Calculated properties

At the PBE level, PbCa<sub>3</sub> (Pm-3m) shows an average Fermi velocity of 2.403 10⁵ m/s.
At the r²SCAN level, an isolated sheet of SnHfS<sub>2</sub>Se<sub>2</sub> (+1.5% uniaxial strain along the shortest lattice vector, other dimensions fixed) (remark: doubtful) shows an ionization energy of 6.36 eV.
According to r²SCAN, Zn<sub>5</sub>S<sub>3</sub>Se<sub>2</sub> (I-4m2) has a formation energy per atom of -0.92 eV atom⁻¹.
According to r²SCAN, YLa<sub>3</sub>O<sub>6</sub> (Pm) ((001) plane strained biaxially by -1%) has an atomic volume of 15.6 Å3/atom.
According to rev-vdW-DF2, MoWTe<sub>4</sub> (P-6m2) ((0001) plane strained biaxially by +3%) has a lattice constant a of 3.641 Å, a lattice parameter c of 13.88 Å, a density of 8.233 g/cm³, an avg. NN distance r<sub>NN</sub> of 2.755 Å, a shortest W–neighbor distance in the first coordination shell of 2.756 Å and a longest W bond length in the first coordination shell of 2.756 Å.
According to PBE+D3, BaSb2 (Pa-3) (remark: doubtful: it includes the strain energy of another functional's geometry) has a ΔE (vs. P21/m phase) of 489.7 meV per atom.
According to r²SCAN, VNb<sub>2</sub>Ti<sub>2</sub>N<sub>5</sub> (R3m) has a calculated band-gap energy of 0.00 eV.
At the MACE-MPA-0 (machine-learned potential) level, PtSc<sub>5</sub>Sb<sub>3</sub> (P6<sub>3</sub>/mcm) shows an atomic volume of 21.7 Å3/atom.
At the MACE-MPA-0 (machine-learned potential) level, ScAgSe<sub>2</sub> (I4<sub>1</sub>/amd) (uniaxial strain ∥ [110]: -2%) shows an atomic volume of 22.7 Å3/atom.
At the r²SCAN level, cubic potassium bismuthide shows a formation energy per atom of -0.50 eV atom⁻¹. Experiment gives K3Bi (P63/mmc) a formation enthalpy of -0.5869 eV/atom.
At the PBE level, ZnCdMg<sub>2</sub>O<sub>4</sub> (P4mm) (P4mm ordering, 29% unlike pairs) shows an atomic volume of 11.0 Å3/atom.
At the PBE level, BaPd2As2 (P4/mmm) shows a lowest ω<sub>opt</sub>(Γ) (< 0 if imaginary) of 74.18 cm-1.
At the CHGNet 0.3.0 (machine-learned potential) level, LiNaClI (R3m) (at a pressure of 2 GPa) shows an atomic volume of 23.3 Å3/atom.
At the PBE level, MgPbSeTe (P3m1) shows a lowest ω<sub>opt</sub>(Γ) (< 0 if imaginary) of 30.11 cm-1, a mean electronic dielectric constant ε<sub>∞</sub> of 6.851 and a directionally averaged long-wavelength refractive index of 2.617.
At the WC level, copper (Cmcm) (remark: doubtful: it includes the strain energy of another functional's geometry) shows a ΔE (vs. I4/mmm phase) of 114.7 meV per atom.
According to rSCAN, lanthanum nickel borocarbide (I4/mmm) (lattice fixed to that of LuNi<sub>2</sub>B<sub>2</sub>C) has a D(E) averaged from about 0.2 eV below to about 0.2 eV above E<sub>F</sub> of 0.472 states/eV per atom.